Computed values

Within PBEsol ΔSCF on r2SCAN+rVV10 geometries, a Cl atom (bonded to Si of the surface) of reacted BCl3 (split into BCl2 (on O) and Cl (on Si)) on dried a-SiO2 with strained, exposed Si atoms and 1.4 free OH groups per nm² (coverage 0.69 per nm²) (remark: its lab check passed, but had no case like this; one small patch, and a learned potential made the glass; the surface is metastable, as it has a lower form; other products may be lower) is found to have a Cl 2p3/2 core-electron binding energy (CEBE) from the adsorbate-free substrate's vacuum level on a scale anchored to one measured line of 205.99 eV. Within HSE06 ΔSCF on r2SCAN+rVV10 geometries, a Cl atom (in Cl4Mo; bonded to Mo, and to Al of the surface; Cl-Mo 2.55 Å, Cl-surface Al 2.23 Å) of the adsorbed product of the step MoCl5 → MoCl4* + Cl* on pristine (0001) facet of α-phase Al2O3 (coverage 0.73 per nm²) (remark: its lab check passed, but had no case like this; the product may have lower forms) is found to have a Cl 2p3/2 core-electron binding energy (CEBE) from the adsorbate-free substrate's vacuum level on a scale anchored to one measured line of 204.75 eV. Within r2SCAN ΔSCF on r2SCAN+rVV10 geometries, a Cl atom (in Cl4Si2; bonded to Si; one of 2 alike) of reacted Si2Cl6 (split into Cl4Si2 (on O and Ru) and 2 × Cl (on Ru)) on Ru(0001), with a quarter layer of O in hcp hollows (2×2) (coverage 0.99 per nm²) (remark: its lab check passed, but had no case like this; other products may be lower) is found to have a Cl 2p3/2 core-electron binding energy (CEBE) from E_F on a scale anchored to one measured line of 198.73 eV. Within RPBE ΔSCF on r2SCAN+rVV10 geometries, a Cl atom (bonded to Si) of intact adsorbed SiCl4 on bare Ir(111) (coverage 0.98 per nm²) (remark: its lab check passed, but had no case like this; at best metastable, as a reacted form is lower; a charge-transfer final state, so the main line may lie higher) is found to have a Cl 2p3/2 core-electron binding energy (CEBE) from E_F on a scale anchored to one measured line of 198.79 eV. Within HSE06 ΔSCF on r2SCAN+rVV10 geometries, a Cl atom (bonded to Si of the surface) of reacted HfCl4 (split into Cl3FHf (with F from the slab, on F) and Cl (on Si)) on Si(100)-(2×1) with two F atoms per dimer, one at each end (coverage 0.85 per nm²) (remark: its lab check passed, but had no case like this; other products may be lower) is found to have a Cl 2p3/2 core-electron binding energy (CEBE) from the adsorbate-free substrate's vacuum level on a scale anchored to one measured line of 205.07 eV. A Cl atom (bonded to B) of intact adsorbed BCl3 on clean RuAl(110) surface (coverage 1.00 per nm²) was studied in r2SCAN ΔSCF on r2SCAN+rVV10 geometries (remark: its lab check passed, but had no case like this; at best metastable, as a reacted form is lower; a charge-transfer final state, so the main line may lie higher), where its Cl 2p3/2 core-electron binding energy (CEBE) from E_F on a scale anchored to one measured line equals 200.76 eV. A Cl atom (bonded to Si, and to Hf of the surface; Cl-Si 2.14 Å, Cl-surface Hf 2.99 Å) of intact adsorbed SiCl4 on hydroxylated monoclinic HfO2(-111), with 2.3 terminal OH and 2.3 bridging OH per nm² (coverage 0.76 per nm²) was studied in r2SCAN ΔSCF on r2SCAN+rVV10 geometries (remark: its lab check passed, but had no case like this; at best metastable, as a reacted form is lower), where its Cl 2p3/2 core-electron binding energy (CEBE) from the adsorbate-free substrate's vacuum level on a scale anchored to one measured line equals 204.93 eV. A Cl atom (bonded to Si) of intact adsorbed SiH3Cl on adsorbate-free Cu(111) (coverage 1.14 per nm²) was studied in RPBE ΔSCF on r2SCAN+rVV10 geometries (remark: its lab check passed, but had no case like this; at best metastable, as a reacted form is lower), where its Cl 2p3/2 core-electron binding energy (CEBE) from E_F on a scale anchored to one measured line equals 199.14 eV. A Cl atom (in ClH2Si; bonded to Si) of the adsorbed product of the step N-H* + SiH2Cl2 → N-SiH2Cl* + HCl on β-Si3N4(0001) surface with 6.0 NH2 and 6.0 NH groups per nm² (coverage 0.67 per nm²) was studied in HSE06 ΔSCF on r2SCAN+rVV10 geometries (remark: its lab check passed, but had no case like this; the product may have lower forms), where its Cl 2p3/2 core-electron binding energy (CEBE) from the adsorbate-free substrate's vacuum level on a scale anchored to one measured line equals 204.03 eV. A Cl atom (bonded to Ga of the surface; accepting 2 H bonds from O) of reacted SiCl4 (split into Cl3Si (on O) and Cl (on Ga)) on amorphous InGaZnO4 with 6.9 OH per nm² (coverage 0.86 per nm²) was studied in r2SCAN ΔSCF on r2SCAN+rVV10 geometries (remark: its lab check passed, but had no case like this; one small patch, and a learned potential made the glass; the surface is metastable, as it has a lower form; other products may be lower), where its Cl 2p3/2 core-electron binding energy (CEBE) from the adsorbate-free substrate's vacuum level on a scale anchored to one measured line equals 203.04 eV. A Cl atom (in Cl3Ge; bonded to Ge; one of 2 alike) of reacted GeCl4 (split into Cl3Ge (on Co and Si) and Cl (on Co and Si)) on bare CoSi2(111), ending in a Si-Co-Si trilayer (coverage 0.91 per nm²) was studied in r2SCAN ΔSCF on r2SCAN+rVV10 geometries (remark: its lab check passed, but had no case like this; other products may be lower), where its Cl 2p3/2 core-electron binding energy (CEBE) from E_F on a scale anchored to one measured line equals 198.48 eV. Within RPBE ΔSCF on r2SCAN+rVV10 geometries, a Cl atom (bonded to Si) of intact adsorbed SiH3Cl on clean NiAl(110) surface (coverage 1.08 per nm²) (remark: its lab check passed, but had no case like this; partly dissociated, with a bond stretched by over 18%; at best metastable, as a reacted form is lower) is found to have a Cl 2p3/2 core-electron binding energy (CEBE) from E_F on a scale anchored to one measured line of 199.04 eV. A Cl atom (in Cl2HSi; bonded to Si; one of 2 alike) of reacted SiHCl3 (split into Cl2HSi (on Ge) and Cl (on Ge)) on pristine p(2×2)-reconstructed Ge(100) with buckled dimers (coverage 0.78 per nm²) was studied in HSE06 ΔSCF on r2SCAN+rVV10 geometries (remark: its lab check passed, but had no case like this; other products may be lower), where its Cl 2p3/2 core-electron binding energy (CEBE) from the adsorbate-free substrate's vacuum level on a scale anchored to one measured line equals 204.47 eV. Within r2SCAN ΔSCF on r2SCAN+rVV10 geometries, a Cl atom (bonded to Si, and to Al of the surface) of intact adsorbed SiMe3Cl on bare AlN(10-10) (coverage 1.08 per nm²) (remark: its lab check passed, but had no case like this; at best metastable, as a reacted form is lower) is found to have a Cl 2p3/2 core-electron binding energy (CEBE) from the adsorbate-free substrate's vacuum level on a scale anchored to one measured line of 205.72 eV. Within RPBE ΔSCF on r2SCAN+rVV10 geometries, a Cl atom (bonded to Mo, and to Mo of the surface; one of 2 alike) of intact adsorbed MoCl5 on adsorbate-free Mo(110) (coverage 0.89 per nm²) (remark: its lab check passed, but had no case like this; may be in another magnetic state; at best metastable, as a reacted form is lower) is found to have a Cl 2p3/2 core-electron binding energy (CEBE) from E_F on a scale anchored to one measured line of 198.66 eV. A Cl atom (in Cl3MoO; bonded to Mo) of reacted MoOCl4 (split into Cl3MoO (on Ni and Si) and Cl (on Si)) on clean (010)-oriented NiSi surface (Pnma convention, b shorter than a and c) (coverage 0.89 per nm²) was studied in PBEsol ΔSCF on r2SCAN+rVV10 geometries (remark: its lab check passed, but had no case like this; the thin slab distorts; the surface is metastable, as it has a lower form; other products may be lower), where its Cl 2p3/2 core-electron binding energy (CEBE) from E_F on a scale anchored to one measured line equals 198.09 eV. A Cl atom (in Cl3Si; bonded to Si, and to Zr of the surface; one of 2 alike) of reacted SiCl4 (split into Cl3Si (on O and Zr) and Cl (on Zr)) on clean monoclinic ZrO2(-111) slab (coverage 0.75 per nm²) was studied in r2SCAN ΔSCF on r2SCAN+rVV10 geometries (remark: its lab check passed, but had no case like this; other products may be lower), where its Cl 2p3/2 core-electron binding energy (CEBE) from the adsorbate-free substrate's vacuum level on a scale anchored to one measured line equals 205.60 eV.